First-principles data

rev-vdW-DF2 predicts that the band of the Hf-O stretch of O bonded to Hf and Ti (mixed with the Hf-O stretch of OH bonded to Hf; one mode per cell) at the reacting site after the step Hf-O-H* + Ti(OMe)4 → Hf-O-Ti(OMe)3* + MeOH (earlier: HfCl4 binds at O-H and loses Cl as HCl, then H2O replaces the grafted group's Cl with OH, releasing HCl (three times)) on α-cristobalite SiO2(101) with 4.9 single silanols per nm² (1.6 nm² cell) (remark: such values missed their lab check in r2SCAN+rVV10; the product may have lower forms; less sure, as it couples to atoms that were held) has a harmonic normal-mode frequency of 470 1/cm.

HISS predicts that a Si vacancy near the interface of SiO2 on Si0.75Ge0.25(001) strained to Si (3.5 Å into the Si0.75Ge0.25 from interface 1) (remark: one site in one model; shallow levels aren't counted; a nearby site is lower; a lower state of another sort isn't counted; includes a wider rearrangement of the stack) has a lowest-energy charge state with the Fermi level at the Si₀.₇₅Ge₀.₂₅ valence band edge of 0.00 e and an equilibrium charge state with EF at the conduction band edge of Si₀.₇₅Ge₀.₂₅ of -2 e.

r2SCAN meta-GGA gives Fe on Au's site at the top of the slip by 1/6[11-2] on (111) in gold (Au) (space group Fm3̄m, no. 225) (remark: not checked against measurements) a segregation energy at the site closest to the fault plane (negative = bound) of 0.054 eV, a ΔE_seg (most favorable site near the fault, negative = segregation favored) of 0.003 eV and a Δγ per 1% of sites (dilute random solution estimate) of 1.2 mJ/m².

r2SCAN meta-GGA gives a Ga atom (bonded to 4 O; 3.95 Å from the defect) at an O vacancy holding one H (charge +1; as H on metal; the missing O was bonded to 1 In, 1 Ga and 1 Zn; nearest metals Zn at 1.8 Å, In at 2.0 Å, Ga at 2.5 Å, Ga at 3.3 Å and In at 3.7 Å) in amorphous InGaZnO4 (cooled at 3 K/ps) (remark: not checked against measurements; a learned potential made the glass; without the cell's charged background, about 0.2 eV higher per unit of positive charge; with the core hole its sign may differ) a ΔEB(Ga 1s, initial state) with respect to the pristine-film Ga average of 0.29 eV and a Ga 1s BE shift (initial state only, same atom, defective minus pristine) of -0.03 eV.

rev-vdW-DF2 gives MoF₅ adsorbed on the silicon-terminated (112) face of tetragonal MoSi₂ already covered with 5.6 iodine atoms per square nanometer (slab area 1.24 × 10⁻¹⁴ cm² per cell) (remark: this method missed its lab check on clean surfaces; the surface itself rearranges; the layer rearranges into a higher form than its reference, and a lower one may exist; the search may have missed a lower arrangement of the layer; it binds differently on the clean surface) a change in adsorption energy relative to the clean surface (positive = weaker binding) of 1.77 eV.

HISS gives an O vacancy near the interface of amorphous HfO2 on amorphous In2O3 (1.0 Å into the amorphous HfO2 from interface 1, at a site bonded to 3 Hf + 1 In) (remark: one site in one model; one charge is only metastable; not converged with the cell's size; the same calculation in HSE06 missed its lab check) an Et − Ev (+1/0), a-In₂O₃ of 3.52 eV.

r2SCAN meta-GGA predicts that an O atom (bonded to 2 Ga and 1 Zn; 3.57 Å from the defect) at interstitial H (charge -1; as a hydroxyl; nearest metals Ga at 2.4 Å, Zn at 2.4 Å, In at 2.7 Å, Ga at 3.0 Å and Ga at 3.0 Å) in amorphous In-Ga-Zn-O (In:Ga:Zn = 1:3:2) (remark: not checked against measurements; a learned potential made the glass; metals trap two of the electrons, and in HSE06 such forms are almost never as stable as charge +1; without the cell's charged background, about 0.2 eV higher per unit of positive charge; with the core hole its sign may differ) has a ΔEB(O 1s, initial state) with respect to the pristine-film O average of 0.23 eV and an O 1s BE shift (initial state only, same atom, defective minus pristine) of -0.26 eV.

r²SCAN+rVV10 predicts that the etch step (*Si)2(*SiCl)CCl → the surface without it + CCl2(g) (CCl2 leaving, with its neighbour's Cl; C in place of the reacting Si atom) on silicon (100) surface in the 2×1 reconstruction with one chlorine atom at each end of every dimer (simulation box with 1.18 nm² in-plane area) (remark: the saddle covers only part of the step) has a C-Cl distance at the transition state (a bond that the reaction forms) of 1.86 Å, a silicon–chlorine separation in the transition state for the bond that breaks of 2.37 Å, a C-Si distance at the transition state (a bond that the reaction breaks, shortest of 3) of 1.81 Å, a C-Si distance at the transition state (a bond that the reaction breaks, longest of 3) of 4.01 Å and a TS imag. freq. (lower limit) of 243 1/cm.

ωB97M-V/SMD//B3LYP-D4 with no outer waters predicts that the aqueous conversion of [Mn(C2H5NO2)(OH)(H2O)4]²⁺ (octahedral, quintet, ligand bound by 1 carboxyl O, protonated at amine N) to [Mn(C2H4NO2)(H2O)4]²⁺ (octahedral, quintet, ligand bound by 1 amine N and 1 carboxyl O) (balanced by liquid water; ligand, in any protonation state: glycinate) (remark: not checked against measurements) has a standard free energy change ΔG° at 25 °C of 3.8 kJ/mol.

r2SCAN meta-GGA gives an Ag atom occupying a Ce lattice site in ceria (ceric oxide) (space group Fm3̄m, no. 225) (remark: the spin is unsure) a N_unpaired (q = +4) of 1, a N_unpaired (q = -1) of 0.0, a N_unpaired (q = -2) of 1, a N_unpaired (q = -3) of 0.0, a local magnetic moment on the Ag atom in charge state +4, within its PAW sphere of 0.00 Bohr magnetons and a local magnetic moment on the Ag atom in charge state -2, within its PAW sphere of 0.42 Bohr magnetons.

r2SCAN meta-GGA predicts that a Ga atom (bonded to 4 O at 1.85 to 1.87 Å) in amorphous In-Ga oxide (In:Ga = 1:5) (defect-free, quenched sample 3) (remark: such values missed their lab check; a learned potential made the glass) has a ⁷¹Ga quadrupolar coupling constant C_Q of 24.9 MHz and a ηQ of 0.24.

r²SCAN+rVV10//rev-vdW-DF2 predicts that the reaction Sc(Me-amd)Cp2(g) + 4 Al(CH3)3(g) → Al3Sc(s) + AlCp(g) + 19/2 C2H4(g) + 2 HCN(g) + 5 H2(g) (Me-amd: N,N'-dimethylacetamidinate) (remark: this method missed its lab check, putting depositions too far uphill) has a ZPE-uncorrected reaction energy (electronic energies only) of 14.79 eV, a thermodynamic driving force as ΔG of reaction at 200 °C, each gas at 1 bar of 6.37 eV, a thermodynamic driving force as ΔG of reaction at 300 °C, each gas at 1 bar of 4.87 eV and a thermodynamic driving force as ΔG of reaction at 400 °C, each gas at 1 bar of 3.38 eV.